DFT results

At the PET-OMat-S (machine-learned potential) level, a neutral arsenic vacancy (V_As) (site 2 of 5) in monoclinic In6GaAs5Sb2 (Cm, #8) (42-site supercell, all Δμ = 0 relative to the elemental phases) shows a formation energy of 2.15 eV. According to BEEF-vdW, a neutral tin-on-antimony antisite (Sn_Sb) (site 2 of 4) in monoclinic Au4In3SnSb4 (Cm, #8) (36-site supercell, all Δμ = 0 relative to the elemental phases) (remark: doubtful: it includes the strain energy of another functional's geometry) has a formation energy of -0.37 eV. According to r²SCAN+rVV10, a neutral iron-on-platinum antisite (Fe_Pt) in tetragonal Fe2CoPt (I-4m2, #119) (36-site supercell, all Δμ = 0 relative to the elemental phases) (remark: doubtful: it includes the strain energy of another functional's geometry) has a formation energy of 0.75 eV. At the AM05 level, a neutral native arsenic interstitial (As_i) in tetragonal SrCu4As2 (P4_2/mnm, #136) (28-site supercell, all Δμ = 0 relative to the elemental phases) (remark: doubtful: it includes the strain energy of another functional's geometry) shows a formation energy of 1.89 eV. According to rSCAN, a neutral sulfur vacancy (V_S) (site 2 of 6) in orthorhombic Pb5Sn3S8 (Pmm2, #25) (32-site supercell, all Δμ = 0 relative to the elemental phases) has a formation energy of 2.02 eV. At the DFT (r2SCAN) level, a neutral Br vacancy (site 2 of 2) in AgMnBr3 (C2/m) (30-atom cell, from the pure elements) (remark: doubtful: it includes the strain energy of another functional's geometry) shows a formation energy of 3.25 eV. According to r²SCAN+D3(BJ)+SOC, a neutral arsenic-on-phosphorus antisite (As_P) in orthorhombic CdSiAsP (I2_12_12_1, #24) (32-site supercell, all Δμ = 0 relative to the elemental phases) (remark: doubtful: it includes the strain energy of another functional's geometry) has a formation energy of 0.15 eV. At the DFT (PBEsol) level, a neutral tantalum vacancy (V_Ta) (next to 2 As and 4 P) in monoclinic Ta2Nb4As3P3 (Cm, #8) (36-site supercell, all Δμ = 0 relative to the elemental phases) shows a formation energy of 3.98 eV. At the PET-OMat-S (machine-learned potential) level, a neutral titanium-on-copper antisite (Ti_Cu) in tetragonal HfTiCo2Cu2Al2 (P-4m2, #115) (32-site supercell, all Δμ = 0 relative to the elemental phases) shows a formation energy of 0.29 eV. According to PET-OMAD-S (machine-learned potential), a neutral silicon-on-rhodium antisite (Si_Rh) in tetragonal Rh2PdSi2 (P4/mbm, #127) (30-site supercell, all Δμ = 0 relative to the elemental phases) has a formation energy of 2.64 eV. According to DFT (PBEsol), a neutral tantalum vacancy (V_Ta) (6-fold site) in hexagonal Ta3InB2 (P6_3/mmc, #194) (36-site supercell, all Δμ = 0 relative to the elemental phases) has a formation energy of 7.92 eV. At the PET-OMat-S (machine-learned potential) level, a neutral Ga vacancy in Hf5IrGa2 (Fmmm) (32-atom cell, from the pure elements) shows a formation energy of 1.99 eV.